chlorinated α-Al2O3(0001) with surface densities of 5.1 nm⁻² terminal Cl and 5.1 nm⁻² bridging OH, reaction O-H* + TiCl4 → O-TiCl3* + HCl (first ligand exchange), 1.37 nm² supercell / RPBE//r2SCAN+rVV10 (remark: r2SCAN+rVV10 missed its lab check on barriers) / reaction barrier with respect to the adsorbed initial state: 3.04 eV / energy of the activated complex with the isolated reactants taken as zero: 3.16 eV / reverse barrier from an intermediate: 0.33 eV / overall E_a (max. rise from any state to a later state, incl. desorption): 3.16 eV
carbon on the oxygen site with added hydrogen near the interface of a-HfO2 on a-InGaZnO4, depth in a-InGaZnO4 = 0.9 Å, relative to interface 1 / HSE06 hybrid DFT (remark: one site in one model) / net magnetic moment (spin only) in charge state +2: 1 μ_B / Hirshfeld spin population of the most spin-polarized atom, C, charge state +2: 0.41 μ_B
amorphous oxide of In and Ga in the atomic ratio 3:1, In atom (neighbours O at 2.01, 2.04, 2.05, 2.23 and 2.43 Å; nearest metal Ga at 3.28 Å; 2.23 Å from the defect) at an O vacancy (charge +2; the missing O was bonded to 3 In and 1 Ga; nearest metals In at 1.9 Å, In at 2.2 Å, Ga at 2.4 Å, In at 2.6 Å and In at 3.3 Å) / HSE06 ΔSCF on r2SCAN geometries (remark: not checked against measurements; a learned potential made the glass; without the cell's charged background, about 0.2 eV higher per unit of positive charge) / In 3d BE shift vs. mean In BE of the defect-free film: 0.53 eV
gas-phase reaction RuCl4 + HBr → RuBrCl3 + HCl / ωB97X-D3(BJ) / length of the hydrogen–bromine bond that reacts in the second reactant: 1.42 Å / MBO of the reacting H–Br bond in reactant 2: 0.99
thermal atomic layer deposition of rhodium on Rh(211) from Rh(hfac)(CO)2 followed by O3 and then H2, doses: 10 Pa for 2 s then 100 Pa for 10 s then 100 Pa for 10 s, with 5 s purges, hfac: hexafluoroacetylacetonate / a mean-field microkinetic model on RPBE//rev-vdW-DF2 (worse than guessing on published processes) (remark: this model missed its lab check; every site acts as a step edge in the model; the precursor already loosens a ligand as it lands; the model has no sink for the precursor's carbon, so any that stays limits growth; no sign that the precursor is stable; saturation is unsure, as dense layers rebuild the surface; near this end, the outcome rests on a by-product's vapour pressure, which is very unsure; near this end, etching may be this functional's error) / top of the ALD temperature window over a 50 to 400 °C sweep: 375 °C
gaseous Al(NEt2)2, name: bis(diethylamido)aluminium / binary-encounter-Bethe (BEB) theory on G0W0 levels//ωB97X-D3(BJ) (remark: this method missed its lab check) / total electron ionization (EI) cross-section maximum: 32.7 Å²
β-Ga2O3, C(O)–Zn(Ga) pair, charge 0, spin 1/2, on the Ga site with 4 O at a mean 1.84 Å and the O site with 3 Ga at a mean 1.87 Å, about C1 symmetry, nucleus: Ga with 4 O at 1.81 to 2.00 Å, 2.85 Å from the atom with the most spin / PBEsol on HSE06 geometries (remark: the isotropic part lacks core polarization) / gallium-69 contact hyperfine constant: 25.2 MHz / axial hyperfine coupling constant b of ⁶⁹Ga (with A∥ = a + 2b): 1.70 MHz
PtAl2 (Fm-3m), fluorite-type structure, in shear on (110) along [1-10], other stresses relaxed / r2SCAN meta-GGA (remark: past the first instability in r2SCAN) / true shear stress τ at γ = 14%: 5.17 GPa / true shear stress τ at γ = 17.5%: 6.30 GPa / true shear stress τ at γ = 21%: 7.62 GPa / true shear stress τ at γ = 24.5%: 9.18 GPa / true shear stress τ at γ = 28%: 11.0 GPa / true shear stress τ at γ = 31.5%: 13.0 GPa
reaction Ir(cod)(Cp)* → Ir(Cp)* + cod* on Ir(111) precovered with 1.2 (Cp) per nm², 1.61 nm² cell, cod: 1,5-cyclooctadiene / rev-vdW-DF2 (remark: a stray imaginary mode, so a lower structure may lie near; DFT didn't follow the whole path) / d(Ir–C) at the transition state for the bond being cleaved: 2.26 Å / ν_imag of the transition state (magnitude, slab frozen): 188 cm^-1 / Bader charge on the adsorbate in the transition state (net): 0.28 e / E_ZPE(TS) − E_ZPE(IS): -0.21 eV
amorphous In-Ga-Zn oxide (In:Ga:Zn = 3:2:1), O atom (bonded to 2 Ga and 1 Zn; 3.10 Å from the defect) at interstitial H (charge -1; as a hydroxyl; nearest metals Zn at 2.4 Å, Zn at 2.6 Å, Ga at 2.7 Å, In at 2.7 Å and In at 3.0 Å) / HSE06 on r2SCAN geometries (remark: such values missed their lab check; a learned potential made the glass; metals trap two of the electrons, and in HSE06 such forms are almost never as stable as charge +1; includes a lasting rearrangement of the glass) / C_Q (e²qQ/h) of ¹⁷O: 5.81 MHz
diffusion of the pair of substitutional Si and a vacancy on Al sites along the (112)[1-10] symmetric tilt grain boundary in θ-CuAl2 / r2SCAN meta-GGA (remark: not checked against measurements; the defect's lowest form includes an antisite, and might come apart; a lower path may exist) / E_m along [1-10]: 1.33 eV / E_m along [11-1]: 1.25 eV / minimum migration barrier over directions, relative to the bulk value: 0.50 eV / migration barrier in the easiest direction minus the bulk's, plus the segregation energy: -0.63 eV
the reaction AlH2(N(CH3)3)* → AlH2* + N(CH3)3* on Pt(111) / harmonic transition-state theory on r2SCAN+rVV10//rev-vdW-DF2 (remark: the same calculation in rev-vdW-DF2 missed its lab check on barriers; a bond is so stretched that an adsorbate may be little more than its pieces; the path may rise further; only an estimate, as no saddle converged; further bonds break past the saddle) / log10(k_rev/s⁻¹) at 300 °C, per site at unit coverages: -20.0